First-principles data

With RPBE on rescaled PBEsol geometries, we obtain for a cubic Mo(501) slab (space group No. 229) (vicinal to (100), no surface reconstruction) (remark: not checked against measurements) a work function Φ of 3.65 eV. Experiment gives Mo (Im-3m) a work function of 4.27 eV (mean of several measurements).
Calculations on the (101) facet of orthorhombic Ni$_2$Si (nickel silicide) (space group No. 62) (outer planes as cut: Ni/Si/Si/Ni at depths of 0.0/0.3/1.1/1.3 Å, axes: 5.0 × 3.7 × 7.0 Å) with r2SCAN+rVV10//rev-vdW-DF2 (remark: not checked against measurements) yield a work function Φ of 4.53 eV. Experiment gives Ni2Si (Pnma) a work function of 4.94 eV.
With r2SCAN, we obtain for cleavage along a (111) plane doped with Nb at Cu sites in cubic Cu (space group No. 225) (Γ_Nb = 4.52 nm⁻² (1 per 4 primitive 2D cells), cell charge q = 0, cut between atomic planes spaced by 2.06 Å, post-cleavage state with Nb on the geometry-optimized surface) a work function Φ (of the face with Nb) of 3.96 eV.
Calculations on 1/4 ML O on Rh(111) with RPBE (remark: the added element's arrangement is assumed) yield a work function Φ of 5.51 eV.